Simulation summary

When intermetallic Ta2Co3Al [P63/mmc] is calculated with DFT (r2SCAN), the shear modulus is 93 GPa and the E is 241 GPa.
We ran DFT (r2SCAN) on HfNbB2 (hafnium niobium boride) [Cmcm] and found that its calculated band gap Eg is 0.00 eV.
When Ce4CuO9 (cerium copper oxide) [Fmmm] is calculated with DFT (r2SCAN), the shear modulus is 69 GPa and the E is 184 GPa.
We ran r²SCAN+rVV10 on CsSbN2 [Pbca] and found that its formation energy from the elements is 0.11 eV/atom.